Computed values

optB88-vdW predicts that CsSrInI₆ (P312, No. 149) (remark: doubtful: it relaxed to a cell whose proportions differ from the given one's by over 8%) has a volume per atom of 51 A^3/atom.
hybrid DFT (HSE06) predicts that InGa5PSb5 (P3m1) (on the lattice of InGa5PAs5) has an electronic DOS in a window of about ±0.4 eV centered on the Fermi energy of 0.049 states/eV per atom.
DFT (r2SCAN) gives K2PtS2 (Immm) (+1% biaxial strain in the (010) plane) an ε(0) of 9.
PBEsol+D3(BJ) gives K₂GaH₅ (P4/mmm, No. 123) (fixed K₂AlH₅ cell) (remark: without LO-TO splitting) a highest-frequency Γ mode without LO–TO splitting of 1571 cm^-1.
DFT (PBEsol) predicts that NaTlTeSe₄ (Cm, No. 8) has a Hill shear modulus of 9.35 GPa, a modulus of elasticity (Hill average) of 25.10 GPa, a Poisson's ratio (Voigt–Reuss–Hill average) of 0.343, a polycrystalline longitudinal elastic wave velocity vl of 2.580 km s⁻¹ and a polycrystalline transverse sound velocity of 1.262 km s⁻¹.
DFT (PBEsol) predicts that KSnH (Ama2) (-3% biaxial strain in the (001) plane, other dimensions held) has a strain-induced change in total energy of 8.283 meV atom⁻¹ and an avg. in-plane stress (+ = tension) of -1.660 GPa.
DFT (PBEsol) predicts that W7Cu (C2/m) (on the lattice of W7Ag) has an EPC constant λ of 0.326 and a mean free path le of conduction electrons at room temperature of 8.853 nm.
MACE-MPA-0 (machine-learned potential) gives Ga₃AlSb₂PN (Pm, No. 6) (remark: doubtful: it relaxed to a cell whose proportions differ from the given one's by over 8%) a volume per atom of 21 A^3/atom.